DFT results

With PBEsol, we obtain for the (110) surface of BaSrCa8 [P4/m] (18.6 Å film) a surface energy of 0.57 J m⁻².
Calculations on the (001) face of HfVN2 [Pmmn, no. 59] (10.2 Å thick layer) with PBE yield a surface energy of 2.31 J m⁻².
With PBEsol, we obtain for O substituting for N in Ge3N4 [I-43d] (1 in 16) (remark: doubtful) a computed maximum gap around the Fermi energy of 1.347 eV.
Calculations on a neutral Se vacancy (site 2 of 3) in W2SSe3 [P3m1] (24-atom cell, from the pure elements) with r²SCAN+rVV10 yield a formation energy E_f of 3.13 eV.
Calculations on BaCaAl4Ga4 [Cmmm, no. 65] with PBE yield a mean separation ⟨d⟩ between gallium and its 4 closest neighbors of 2.652 Å.
With r2SCAN, we obtain for Hf2CSi [Pmn2_1, no. 31] (remark: doubtful: it includes the strain energy of another functional's geometry) an E_f of -0.54 eV/atom.
Calculations on substitutional Cl on the Se site (Cl_Se) (site 1 of 3) in Mg6S2Se3Te [P3m1, no. 156] (sublattice concentration 1/12) with r²SCAN0 (remark: doubtful) yield a net spin magnetization integrated over the cell of 0.000 μB and a maximum atom-resolved spin moment of 0.000 μB.
Calculations on substitutional Ti on the Hf site (Ti_Hf) (next to 4 C and 2 N) in Hf4C3N [Pm-3m, no. 221] (sublattice concentration 1/16) with PBE yield a DOS within ~0.4 eV of EF of 0.195 states/eV per atom.
Calculations on Ge7SnSi2 [Imm2] with PBEsol yield an E_f of 0.04 eV/atom.
With LDA, we obtain for Li4Zn4AsP3 [P-43m, no. 215] an E_f of -0.55 eV/atom.
Calculations on TiSi [Cmmm, no. 65] with r2SCAN yield a DOS within ~0.4 eV of EF of 0.535 states/eV per atom.
With PBEsol, we obtain for Si substituting for Sb (site 1 of 3) in BiSb3Se6 [Cm] (1 in 9) (remark: doubtful: it includes the strain energy of another functional's geometry) a ΔE_sub of 0.64 eV.
Calculations on Ga substituting for Cu in CuRh2S4 [I41/amd] (1 in 4) with PBEsol yield an a-axis length of 6.908 Å, a lattice constant c of 9.782 Å, an average distance from the impurity site to the 4 nearest atoms of 2.327 Å and a volume change per atom of 1.644 %.
Calculations on the neutral Ga vacancy (V_Ga) (next to 1 Ga and 3 Te) in a sheet of Ga6Te3SeS2 (calculated in a cell of 36 atoms) with PW91 (remark: doubtful) yield a work function Φ of 5.14 eV.
Calculations on the (110) face of Sn2F3I [Cmcm, no. 63] (8.1 Å thick layer) with HSE06@PBE yield a computed bandgap energy of 3.50 eV.
With PBE0@PBE, we obtain for the (11-20) face of wurtzite BeO (13.5 Å thick layer) a conduction band minimum below the vacuum level of 0.68 eV. Experiment gives BeO (P63mc) an electron affinity of 1.5 eV.
Calculations on a sheet of HfTiAs2Br2 [Pm, no. 6] (2L) with LDA (remark: doubtful) yield an ionisation energy of 4.31 eV.
With HSE06@PBE, we obtain for the (10-10) face of BaCa2F6 [P-3m1, no. 164] (10.5 Å thick layer) a computed bandgap energy of 7.67 eV.
Calculations on the neutral vanadium vacancy (Vac_V) in A15 V3Ir [Pm-3n, no. 223] (V-rich limit, 32-atom supercell) with r2SCAN yield a formation energy E_f of 3.39 eV.
With PBEsol, we obtain for a neutral Fe vacancy in collapsed tetragonal CaFe2As2 [I4/mmm] (25-atom cell) an average outward displacement of the defect's nearest neighbors of -0.159 Å and a displacement d_max of the most displaced host atom of 0.170 Å.
With PBEsol, we obtain for the (100) surface of CuZnAl4 [I422] (12.4 Å film) a DOS within ~0.2 eV of EF of 0.403 states/eV per atom.
Calculations on a sheet of epsilon-GaTe [P-6m2] (1 layer) with r²SCAN+D3(BJ) yield an ionisation energy of 5.51 eV. Experiment gives GaTe (C2/m) an ionisation energy of 4.95 eV.
With PET-OMAD-S (machine-learned potential), we obtain for SnGeSi22 [P1, no. 1] an atomic volume of 20.6 Å³/atom.
With PBE, we obtain for GaAl2InO6 [Cm, no. 8] an E_f of -2.24 eV/atom.
Calculations on a neutral Mg vacancy in wurtzite MgO [P63mc] (48-atom cell, O-rich) with PBEsol (remark: doubtful: it includes the strain energy of another functional's geometry) yield a formation energy E_f of 3.57 eV.
Calculations on LiZnP [F-43m, no. 216] with PBEsol yield an average electron effective mass of 0.31 m0.
With PBEsol, we obtain for AlInN2 [Pmc2_1, no. 26] an InN–AlN mixing energy (P63mc endmembers as reference) of 35.25 meV per atom.
With PBE, we obtain for the (110) face of Cu (11.3 Å thick layer) a work function Φ of 4.03 eV. When it is measured, the work function is 4.7 eV (fcc, (110) face).
With PBEsol, we obtain for the neutral Pt vacancy (V_Pt) (site 1 of 3) in Pt3PdSi4 [Pm, no. 6] (calculated in a cell of 32 atoms) an average outward displacement of the defect's nearest neighbors of -0.096 Å and a displacement d_max of the most displaced host atom of 0.224 Å.
With HSE06@PBE, we obtain for a sheet of Sn2S3Se [Cm, no. 8] (1-layer slab) a computed bandgap energy of 1.86 eV.
With r2SCAN, we obtain for substitutional Ni on the Zn site (Ni_Zn) (site 2 of 2) in CdZn2O3 [P2_1, no. 4] (sublattice concentration 1/8) a computed HOMO-LUMO gap of 0.000 eV.
Calculations on GaLuIn2O6 [R3] with MACE-MPA-0+D3(BJ) (machine-learned potential) yield an atomic volume of 12.2 Å³/atom.